When gaseous MoEtCl3 (name: trichloro(ethyl)molybdenum) is calculated with G0W0@ωB97X-D3(BJ)//ωB97X-D3(BJ) (remark: not checked against measurements), the vertical ionization energy from occupied level 7 (counted from the HOMO, degenerate levels as one) is 12.5 eV, the vertical ionization energy from occupied level 8 (counted from the HOMO, degenerate levels as one) is 12.9 eV, the vertical ionization energy from occupied level 9 (counted from the HOMO, degenerate levels as one) is 13.2 eV, the vertical ionization energy from occupied level 10 (counted from the HOMO, degenerate levels as one) is 13.3 eV, the vertical ionization energy from occupied level 11 (counted from the HOMO, degenerate levels as one) is 13.6 eV and the vertical ionization energy from occupied level 12 (counted from the HOMO, degenerate levels as one) is 13.9 eV. When the band of the skeletal bend at C bonded to two C and N (mixed with the bend of CH bonded to two C; the highest in wavenumber of 3 such; one mode per cell) at the reacting site after the step OH* + aniline → NHPh* + H2O on hydroxylated monoclinic HfO2(-111) slab carrying 2.3 bridging and 2.3 terminal OH groups per square nanometer (1.3 nm² cell) is calculated with rev-vdW-DF2 (remark: not checked against measurements; the product may have lower forms), the IR intensity per cell with the field normal to the surface is 24 km/mol.